DFT results

[r²SCAN] monolayer of SnSe isostructural with SnS, biaxial strain ε = -1%, relaxation started from a polar configuration (remark: not checked against measurements): lattice constant along the armchair (AC) axis = 4.562 Å, lattice period along the zigzag axis = 4.116 Å, out-of-plane distance Δz between the two surface atomic planes = 2.95 Å, polar cation displacement along the armchair direction = 0.408 Å, in-plane dipole moment per unit area (2D polarization) = 340 pC/m, metal-ion effective charge averaged over its polar off-centering = 4.9 e
[GGA-PBEsol] an SnS-type monolayer of SnS, at -4% biaxial strain, relaxed from a polar start (remark: not checked against measurements; it has no polar well): lattice constant along the armchair (AC) axis = 3.924 Å, lattice period along the zigzag axis = 3.883 Å, out-of-plane distance Δz between the two surface atomic planes = 3.16 Å, polar cation displacement along the armchair direction = 0.000 Å, σ_armchair (2D, tension positive) = -1.53 N/m, zigzag component of the 2D stress (tension taken as positive) = -1.82 N/m
[GGA-PBEsol] monolayer of GeSe isostructural with SnS, uniaxial strain ε = -2% (armchair), other in-plane axis fixed, optimized from a polar initial guess (remark: not checked against measurements): lattice constant along the armchair (AC) axis = 3.989 Å, lattice period along the zigzag axis = 3.943 Å, out-of-plane distance Δz between the two surface atomic planes = 2.67 Å, polar cation displacement along the armchair direction = 0.189 Å, in-plane dipole moment per unit area (2D polarization) = 236 pC/m, metal-ion effective charge averaged over its polar off-centering = 6.1 e
[r²SCAN+rVV10] monolayer of GeS isostructural with SnS, uniaxial strain ε = +2% (armchair), other in-plane axis fixed, optimized from a polar initial guess (remark: not checked against measurements): lattice constant along the armchair (AC) axis = 4.688 Å, lattice period along the zigzag axis = 3.535 Å, out-of-plane distance Δz between the two surface atomic planes = 2.60 Å, polar cation displacement along the armchair direction = 0.734 Å, in-plane dipole moment per unit area (2D polarization) = 555 pC/m, metal-ion effective charge averaged over its polar off-centering = 3.9 e
[GGA-PBEsol] monolayer of SnTe isostructural with SnS, biaxial strain ε = -2%, relaxation started from a polar configuration (remark: not checked against measurements; it has no polar well): lattice constant along the armchair (AC) axis = 4.384 Å, lattice period along the zigzag axis = 4.384 Å, out-of-plane distance Δz between the two surface atomic planes = 3.21 Å, polar cation displacement along the armchair direction = 0.000 Å, σ_armchair (2D, tension positive) = -1.70 N/m, zigzag component of the 2D stress (tension taken as positive) = -1.70 N/m